Compound  Symmetry  System  Theory  Remark  net magnetic moment μ [μB/atom]  experiment
ZnMnGe  P4/nmm, no. 129  -  r2SCAN+SOC  not the ground state  1.08  -
MnBaK2Br6  P-3m1, no. 164  -  B1WC  -  0.50  -
corundum V2O3  R-3c  -1% biaxial strain in the (10-10) plane  PBEsol+SOC  -  0.43  -
Heusler SnCo2Sc  -  P = 20 GPa  HISS  -  0.68  SnCo2Sc (Fm-3m) at ambient pressure: saturation moment per atom = 0.255 μB (at 4.2 or 5 K)
Nb3Ti2N5  P-6m2, no. 187  -  HSEsol  -  0.19  -
PtVS3Te  P3m1, no. 156  -  PBEsol+SOC  -  0.19  -
FeMn3Hf2  R-3m, no. 166  ε_[0001] = +1%, uniaxial  DFT-PBEsol  -  0.53  -
Co2AlTi  P4/mmm, no. 123  -  DFT-PBEsol  -  0.18  Co2AlTi (Fm-3m): saturation moment per atom = 0.177 μB (at 4.2 or 5 K)
Fe4RuTa  F-43m, no. 216  -  DFT-HSE06  -  2.11  -
MnMo2S2Se4  P3m1, no. 156  -  PBEsol+SOC  not the ground state  0.23  -
MoVSSe3  P3m1, no. 156  lattice fixed to that of TaMoSSe3  rev-vdW-DF2  -  0.15  -
CoFe7  R-3m, no. 166  -  DFT-HSE06  -  2.76  -
FeRhPt4  Amm2  on the lattice of FeRhNi4  HISS  -  1.11  -
Pt2NiGa  P4/mmm  +6.75% shear strain between [001] and [100]  DFT-HSE06  doubtful: the cells may be in different spin or electronic states, so their differences needn't come from the stated change  0.26  -
GdLiO2  R-3m  -  DFT-r2SCAN  -  1.75  -
TiMn2Mg2  I4/mmm, no. 139  -  mBEEF  doubtful  1.10  -